| Crystal | Space group | System | Theory | E<sub>f</sub> [eV] |
|---|---|---|---|---|
| CGe<sub>2</sub>Si<sub>2</sub> | No. 8 | neutral carbon vacancy (site 1 of 2), 50-atom cell, from the pure elements | PBEsol | 0.1 |